AM05 gives BaSiClF5 [I4mm] (remark: doubtful: the cell and its end members may not have kept one structure) a mixing energy relative to BaSiF6 and BaSiCl6 in the Fm-3m structure of -8.025 meV/atom.